DFT results

formula; symmetry; system; method; V/N [Å³/atom]
monoclinic In3BP3As; Cm; -; GFN1-xTB (tight binding); 23
orthorhombic Ag4HfMg; Cmmm; P = 3 GPa; DFT-r2SCAN; 17
zinc-blende BeS; F-43m; -; WC; 14
MgRuGa; Pmmm; +1.6% biaxial strain in the (100) plane; DFT-PBEsol; 18